Calculated properties

We ran r²SCAN on IrRu5Sc6 in No. 71 and found that its imaginary part of the dielectric constant due to interband transitions at 3 eV is 12 and its imaginary part of the dielectric constant due to interband transitions at 5 eV is 13. When S3SeY4 in No. 194 is calculated with r²SCAN, the imaginary part of the dielectric constant due to interband transitions at 0.5 eV is 97, the imaginary part of the dielectric constant due to interband transitions at 0.75 eV is 39, the imaginary part of the dielectric constant due to interband transitions at 1 eV is 19, the imaginary part of the dielectric constant due to interband transitions at 1.25 eV is 26, the imaginary part of the dielectric constant due to interband transitions at 1.5 eV is 19 and the imaginary part of the dielectric constant due to interband transitions at 2 eV is 5.0. When BaCaGe3 in No. 63 is calculated with r²SCAN, the imaginary part of the dielectric constant due to interband transitions at 3 eV is 12 and the imaginary part of the dielectric constant due to interband transitions at 5 eV is 6.9. We ran r²SCAN on WMo in Cm and found that its imaginary part of the dielectric constant due to interband transitions at 0.5 eV is 21, its imaginary part of the dielectric constant due to interband transitions at 0.75 eV is 24, its imaginary part of the dielectric constant due to interband transitions at 1 eV is 21, its imaginary part of the dielectric constant due to interband transitions at 1.25 eV is 18, its imaginary part of the dielectric constant due to interband transitions at 1.5 eV is 20 and its imaginary part of the dielectric constant due to interband transitions at 2 eV is 28. When Au4CaSc3 in No. 166 is calculated with r²SCAN, the imaginary part of the dielectric constant due to interband transitions at 3 eV is 7.6 and the imaginary part of the dielectric constant due to interband transitions at 5 eV is 5.5. We ran r²SCAN on CuMg in No. 166 and found that its imaginary part of the dielectric constant due to interband transitions at 3 eV is 8.5 and its imaginary part of the dielectric constant due to interband transitions at 5 eV is 3.0. We ran r²SCAN on LiS5Y4 in No. 87 and found that its imaginary part of the dielectric constant due to interband transitions at 3 eV is 0.67 and its imaginary part of the dielectric constant due to interband transitions at 5 eV is 4.5. We ran r²SCAN on BiSr3Zn3 in No. 176 and found that its imaginary part of the dielectric constant due to interband transitions at 0.5 eV is 8.6, its imaginary part of the dielectric constant due to interband transitions at 0.75 eV is 13, its imaginary part of the dielectric constant due to interband transitions at 1 eV is 22, its imaginary part of the dielectric constant due to interband transitions at 1.25 eV is 21, its imaginary part of the dielectric constant due to interband transitions at 1.5 eV is 18 and its imaginary part of the dielectric constant due to interband transitions at 2 eV is 16.